At the r²SCAN level, an atomically thin sheet of WSe2 shows a valence band maximum below the vacuum level of 5.28 eV.
According to GGA-PBEsol, Cs3AgS (space group P63/mmc) (remark: without LO-TO splitting) has a highest optical phonon frequency at Γ of 220 cm-1.